DFT results

- C₁₈H₁₂N₄ in No. 2, under biaxial strain of +3% in the (001) plane, other dimensions fixed: r2SCAN+D3(BJ) (remark: doubtful) reciprocal of the direction-averaged inverse hole effective mass 1.005 m0